First-principles data

## Mg2YAg in Imm2
hybrid DFT (HSE06) results
volume: 23 Å³ per atom

## MgTi2Zr3(110) surface in P4/mmm, 6.4 Å film
hybrid DFT (HSE06) results
computed band gap: 0.0 eV